When K$_2$Li$_6$CeO$_6$ in R$\bar{3}$, rhombohedral is calculated with r²SCAN, the ΔE$_f$ is -2.2 eV/atom.
When CsSc$_{15}$In$_{12}$Hf$_3$Se$_{36}$ in P2/m, monoclinic (non-spin-polarized) is calculated with r2SCAN+rVV10, the ΔE$_f$ is -1.4 eV/atom.
We ran r2SCAN+rVV10 on Bi2S3 in R-3m and found that its ΔE$_f$ is -0.4 eV/atom. As measured, Bi2S3 (orthorhombic, Pnma) has a formation enthalpy of -143.1 kJ/mol (298 K).
We ran PBEsol on Ir$_4$Ga in I4/mmm, tetragonal and found that its ΔE$_f$ is -0.1 eV/atom.
When Y$_2$Bi$_{12}$InIrO$_{24}$ in R$\bar{3}$, rhombohedral is calculated with r²SCAN, the ΔE$_f$ is -1.5 eV/atom.
When BiGaO$_3$ in Pcca, orthorhombic is calculated with r²SCAN, the ΔE$_f$ is -1.7 eV/atom.
We ran r²SCAN on Cu3MoAsSe3 in R3m and found that its ΔE$_f$ is -0.3 eV/atom.
When K$_2$PdSi$_5$S$_{12}$ in P4/nbm, tetragonal is calculated with r²SCAN, the ΔE$_f$ is -0.9 eV/atom.
When NaB$_6$ in Cmmm, orthorhombic is calculated with r²SCAN, the ΔE$_f$ is 0.0 eV/atom.
We ran r²SCAN on Ca$_8$Mg$_7$Ge$_9$O$_{32}$ in P1, triclinic and found that its ΔE$_f$ is -2.6 eV/atom.
When Sc$_2$CF in I4$_1$/amd, tetragonal is calculated with r²SCAN, the ΔE$_f$ is -1.8 eV/atom.
We ran r2SCAN+rVV10 on BiS$_2$ in C2/m, monoclinic and found that its ΔE$_f$ is -0.4 eV/atom.